CsO₂Sc [P4/nmm, tetragonal] / DFT-r2SCAN (remark: doubtful: two programs disagree under PBEsol) / phonon thermal conductivity along the c-axis at 300 K 1.677 W m⁻¹ K⁻¹
L12 MnNi₃, uniaxially strained by -2% along [001] / r2SCAN+SOC / average DOS within approximately ±0.2 eV of the Fermi level 0.511 states/eV per atom / highest spin magnetic moment among all atomic sites 3.614 μB / largest orbital moment magnitude on any atom 0.033 μB; vs experimental value: unstrained MnNi3 (Pm-3m): ordered moment 3.2 μB (for Mn, ordered alloy)
H₆NaRb₅ [P6̄2m, hexagonal] / SevenNet-l3i5 (machine-learned potential) / G_VRH 4.35 GPa / E_VRH 12.12 GPa / maximum zone-centre phonon frequency ω_max of the modelled cell 834.7 cm^-1 / ΔE_mix vs. P63/mmc NaH and P63/mmc RbH 24.28 meV atom⁻¹ / polycrystalline Poisson's ratio ν (Hill average) 0.393
Cu₃S₄Sb [P4̄3m, cubic], uniaxial strain ∥ [111]: +2.4%, transverse dimensions constant / PET-OMat-S (machine-learned potential) / E_strain 3.847 meV atom⁻¹ / axial stress under uniaxial loading (tensile positive) 2.540 GPa